Al2CO (aluminum monoxycarbide) in P-6m2 by DFT-LDA → direction-averaged optical dielectric constant 5.280, n_avg (long-wavelength limit, mean over directions) 2.298, lowest zone-center optical phonon frequency (negative if imaginary) 311.9 cm⁻¹; vs measured: Al2CO (hexagonal, P63mc): refractive index = 2.16 (at 589 nm, along c)
AlBN2 in P3m1 by DFT (PBEsol) → direction-averaged optical dielectric constant 4.952
spinel cadmium aluminate by PBEsol+D3(BJ) → direction-averaged optical dielectric constant 3.779, n_avg (long-wavelength limit, mean over directions) 1.944, linear birefringence (e-ray index minus o-ray index) 0.000
HgZn3S4 in P3m1 by DFT (PBE) (remark: doubtful) → direction-averaged optical dielectric constant 6.930, n_avg (long-wavelength limit, mean over directions) 2.632
Li2HCl in R-3m, +3% uniaxial strain along [1-100] by PBE+D2 → direction-averaged optical dielectric constant 3.389
YGaN2 in P3m1, -2.4% biaxial strain in the (0001) plane by DFT (PBE) → direction-averaged optical dielectric constant 7.071
trigonal selenium in P3_221, +2% biaxial strain in the (0001) plane, other dimensions held by PBE+D3(BJ) (remark: doubtful) → direction-averaged optical dielectric constant 18.36, n_avg (long-wavelength limit, mean over directions) 4.285; vs measured: unstrained Se (P3121): refractive index = 3 (at 589 nm, in the basal plane, 298 K); unstrained Se (trigonal, P3121): electronic permittivity = 7.7 (in the basal plane)
orthorhombic potassium niobium oxide by PBE+D2 → direction-averaged optical dielectric constant 5.125; vs measured: electronic permittivity = 4.69